Q: What does DFT (r2SCAN) give for ordered InSb0.125As0.875 [F-43m, no. 216]?
A: The formation energy is -0.36 eV atom⁻¹.

Task: estimate the RPBE result for a (123)-oriented surface of Fe5 Ge1 Ni6 [Immm, no. 71].
Answer: E_ads(C) from RPBE 2.19 eV